r2SCAN+rVV10 predicts that a freestanding anatase-phase (I41/amd) TiO₂ nanosheet with (001) faces and 6 cation layers (3 adsorbed H₂O per face in a 2×2 cell (57 Å²)) (remark: not checked against measurements; sensitive to the arrangement of H; the k-mesh can miss a band edge) has an E_ea relative to the bulk conduction-band edge (mean of both sides) of 4.58 eV.

r2SCAN+rVV10 predicts that a free-standing (100) slab of polar orthorhombic (Pca21) ZrO₂ with 6 cation layers (bulk P along [001], HCl surface density of 2 per 26 Å² on each of the two faces) (remark: not checked against measurements; sensitive to the arrangement of H; the k-mesh can miss a band edge) has an E_ea relative to the bulk conduction-band edge (mean of both sides) of 4.45 eV.

r2SCAN+rVV10 predicts that a free-standing (101) slab of polar orthorhombic (Pca21) Hf₀.₅Zr₀.₅O₂ with 4 cation layers (polar axis along c, alternating Hf and Zr planes, 1 OH⁻ adsorbed on the positive surface and 1 H⁺ on the negative surface per 37 Å² cell) (remark: not checked against measurements; sensitive to the arrangement of H; the k-mesh can miss a band edge) has a depth of the bulk conduction band minimum below the vacuum level of the positive polar face of 1.69 eV and an electron affinity χ of the negatively poled surface, referenced to the bulk conduction band minimum of 1.90 eV.

one-shot HSE06 on r2SCAN+rVV10 orbitals and geometries gives a free-standing (100) slab of polar orthorhombic (Pca21) HfO₂ with 6 cation layers (bulk P along [001], NH₃ surface density of 2 per 25 Å² on each of the two faces) (remark: not checked against measurements; it may have no barrier to the lower form; sensitive to the arrangement of H; only metastable; the k-mesh can miss a band edge) an E_ea relative to the bulk conduction-band edge (mean of both sides) of -0.76 eV.

one-shot HSE06 on r2SCAN+rVV10 orbitals and geometries gives a free-standing (110) film of 4 cation layers cut from α-PbO2-type (Pbcn) SnO2 (indexed on a 4.7 × 5.7 × 5.2 Å cell, bare) (remark: not checked against measurements; a one-shot gap may be too wide; the k-mesh can miss a band edge) an E_ea relative to the bulk conduction-band edge (mean of both sides) of 5.57 eV.

one-shot HSE06 on r2SCAN+rVV10 orbitals and geometries predicts that a free-standing (100) film of 8 cation layers cut from body-centred tetragonal (P42/mnm) ZnO (clean slab, indexed to a 5.5 × 5.5 × 3.3 Å bulk cell) (remark: not checked against measurements; the k-mesh can miss a band edge) has an E_ea relative to the bulk conduction-band edge (mean of both sides) of 4.57 eV.

one-shot HSE06 on r2SCAN+rVV10 orbitals and geometries gives a free-standing (101) film of 6 cation layers cut from rutile (P42/mnm) GeO2 (at -2% biaxial strain, bare) (remark: not checked against measurements; the k-mesh can miss a band edge) an E_ea relative to the bulk conduction-band edge (mean of both sides) of 4.97 eV.